DFT results

| Crystal | Symmetry | System | Theory | Remark | Density of electronic states g(E) within roughly 0.4 eV on either side of the Fermi level [states/eV per atom] |
|---|---|---|---|---|---|
| Au4Si | C222_1 | tin at the silicon position (Sn_Si), 1 out of 6 | vdW-DF-C09 | - | 0.170 |
| YScPd4Sn2 | R-3m | antimony at the tin position (Sb_Sn), 1 out of 8 | r²SCAN+SOC | - | 0.453 |
| Ni6TiSi4 | P-6m2 | - | HSEsol | - | 0.347 |
| SrTaIr | P4/nmm | - | OFR2 | - | 0.752 |
| Cu2ZnSnO4 | Pmm2 | indium at the copper position (In_Cu) (site 1 of 2), 1 out of 8 | r²SCAN+D3(BJ)-ATM | doubtful: the cells may differ in a second way, such as a distortion that only some of them made, so their differences needn't come from the stated change | 0.162 |
| CoTeS2 | R-3m | phosphorus at the sulfur position (P_S), 7.14% P substitution | GGA-PBEsol | doubtful: the cells may differ in a second way, such as a distortion that only some of them made, so their differences needn't come from the stated change | 0.413 |
| Ge7C | Pmm2 | phosphorus at the germanium position (P_Ge) (site 2 of 5), 14.3% P substitution | TASK | - | 0.171 |
| Sc6SbAs3S2 | P-1 | tungsten at the scandium position (W_Sc) (next to 3 As, 2 S and 1 Sb), 1 out of 18 | HISS | - | 0.230 |